Simulation summary

Within HSE, SnScTlCl6 (space group No. 149) is found to have a theoretical least direct gap of 4.15 eV, a theoretical band gap with spin-orbit coupling of 3.91 eV and a theoretical least direct gap with spin-orbit coupling of 4.05 eV. Within r2SCAN+rVV10, SrAgScTe3 (space group P21/m) is found to have a theoretical least direct gap of 0.67 eV and a theoretical band gap with spin-orbit coupling of 0.43 eV. CeRb3Br6 (space group No. 14) was studied in HSE, where its theoretical least direct gap equals 4.85 eV. Hg3Cs2Cl8 (space group No. 12) was studied in r2SCAN+rVV10, where its theoretical least direct gap equals 3.43 eV and its theoretical band gap with spin-orbit coupling equals 3.28 eV. Within HSE, EuCs2Cl4 (space group No. 139) is found to have a theoretical least direct gap of 2.92 eV. Mg3GeTe4 (space group I-42m) was studied in HSE, where its theoretical least direct gap equals 2.21 eV, its theoretical band gap with spin-orbit coupling equals 1.52 eV and its theoretical least direct gap with spin-orbit coupling equals 2.17 eV. AlInS3 (space group No. 36) was studied in HSE, where its theoretical least direct gap equals 3.11 eV and its theoretical band gap with spin-orbit coupling equals 3.01 eV. C5H9N3 (space group P21/c) was studied in r2SCAN+rVV10, where its theoretical least direct gap equals 5.06 eV. Hf2Am2O7 pyrochlore was studied in HSE, where its theoretical least direct gap equals 2.97 eV. MnTlKCl4 (space group No. 11) was studied in HSE, where its theoretical least direct gap equals 5.12 eV and its theoretical band gap with spin-orbit coupling equals 4.81 eV. Within HSE, CoCaTe2O8 (space group No. 65) is found to have a theoretical least direct gap of 2.29 eV and a theoretical band gap with spin-orbit coupling of 1.97 eV. HgVBr3 (space group P-1) was studied in HSE, where its theoretical least direct gap equals 0.34 eV. KNaPdTe2 (space group Cmc21) was studied in HSE, where its theoretical least direct gap equals 1.84 eV, its theoretical band gap with spin-orbit coupling equals 1.23 eV and its theoretical least direct gap with spin-orbit coupling equals 1.73 eV. Re2Hg5O10 (space group No. 14) was studied in r2SCAN+rVV10, where its theoretical least direct gap equals 2.00 eV and its theoretical band gap with spin-orbit coupling equals 1.79 eV. Within r²SCAN, Ti2O(PO4)2·2H2O (space group P-1) is found to have a theoretical least direct gap of 3.23 eV. RhPbNaF6 (space group No. 102) was studied in HSE, where its theoretical least direct gap equals 4.09 eV, its theoretical band gap with spin-orbit coupling equals 3.83 eV and its theoretical least direct gap with spin-orbit coupling equals 3.90 eV.